Simulation summary

Within HSE06, Pb4SiGe3 in R3m is found to have an E_f of 0.4 eV atom⁻¹.
Pb3Hf2TiO9 in P3m1, no. 156 was studied in LDA (remark: doubtful: it includes the strain energy of another functional's geometry), where its E_f equals -2.9 eV atom⁻¹.
Within PET-MAD-S 1.6 (machine-learned potential), K2ThSnS4 in P2/m, no. 10 is found to have an E_f of -1.6 eV atom⁻¹.
Within PET-OMAD-S (machine-learned potential), Ga3Al2N4Sb in R3m, no. 160 is found to have an E_f of -0.7 eV atom⁻¹.
Within r²SCAN-L, MgSc2Zr in P4mm is found to have an E_f of 0.0 eV atom⁻¹.
PbSn3Te4 in Cmmm, no. 65 was studied in LDA, where its E_f equals -0.3 eV atom⁻¹.
V6Mn4CoPd in I4/mmm, no. 139 was studied in PET-OMat-S (machine-learned potential), where its E_f equals -0.2 eV atom⁻¹.
K6Au4BrCl in I4/mmm, no. 139 was studied in vdW-DF-C09, where its E_f equals -0.8 eV atom⁻¹.
Al4Se3SH4 in P1 was studied in optB88-vdW, where its E_f equals -0.6 eV atom⁻¹.
SrAu2In in R-3m, no. 166 was studied in GGA-PBEsol, where its E_f equals -0.6 eV atom⁻¹.
Within optB86b-vdW, Ni4TeS3 in Pm, no. 6 (remark: doubtful: it includes the strain energy of another functional's geometry) is found to have an E_f of -0.4 eV atom⁻¹.
YCu3P2 in P-3m1, no. 164 was studied in PET-OMAD-S (machine-learned potential), where its E_f equals -0.6 eV atom⁻¹.
LaNi2BiC in Cmcm, no. 63 was studied in vdW-DF2, where its E_f equals -0.3 eV atom⁻¹.
Hf2Ti2O in P4/mmm, no. 123 was studied in MACE-MPA-0 (machine-learned potential), where its E_f equals -1.1 eV atom⁻¹.
KGeP in R3m, no. 160 was studied in r²SCAN+rVV10, where its E_f equals -0.4 eV atom⁻¹.
HgHCl in P1, no. 1 was studied in optB88-vdW, where its E_f equals -0.5 eV atom⁻¹.
Ti3In2Al in P4/mmm, no. 123 was studied in r²SCAN+SOC, where its E_f equals -0.3 eV atom⁻¹.
ScPdCoGa in F-43m, no. 216 was studied in GGA-PBEsol (remark: not the ground state), where its E_f equals -0.6 eV atom⁻¹.
Y3ScS8 in P1, no. 1 was studied in GGA-PBEsol, where its E_f equals -1.8 eV atom⁻¹.
CsPbSb in P63mc, no. 186 was studied in LAK, where its E_f equals -0.5 eV atom⁻¹.
Within GGA-PBEsol, Li2LaAlTe4 in P2/m, no. 10 is found to have an E_f of -0.9 eV atom⁻¹.
NbRu2Pt in P4/mmm, no. 123 was studied in TM, where its E_f equals -0.4 eV atom⁻¹.
Within PET-OMat-S (machine-learned potential), CuAuMnGeSe4 in I-4, no. 82 is found to have an E_f of -0.2 eV atom⁻¹.
Within GGA-PBEsol, KBaAs in F-43m, no. 216 is found to have an E_f of -0.8 eV atom⁻¹.
MgCd2Zn3Te6 in Cm, no. 8 was studied in GGA-PBEsol, where its E_f equals -0.4 eV atom⁻¹.
Ti3ReCo2 in P4/mmm, no. 123 was studied in RPA@r²SCAN, where its E_f equals -0.4 eV atom⁻¹.
Within LDA, LuAlCO in R-3m, no. 166 (remark: doubtful: it includes the strain energy of another functional's geometry) is found to have an E_f of -1.9 eV atom⁻¹.
Within r²SCAN+SOC, ZrTa3Ga2 in Fmm2, no. 42 is found to have an E_f of -0.4 eV atom⁻¹.
Zr2PdNiCu2In2 in P-4m2, no. 115 was studied in AM05, where its E_f equals -0.4 eV atom⁻¹.
SrCaSi in P42/mmc, no. 131 was studied in r²SCAN, where its E_f equals -0.5 eV atom⁻¹.
Within SG4, Zr8Pd in I4/mmm is found to have an E_f of -0.1 eV atom⁻¹.
Ba2OTe in P4/nmm, no. 129 was studied in r²SCAN (remark: doubtful: two programs disagree under PBEsol), where its E_f equals -2.5 eV atom⁻¹.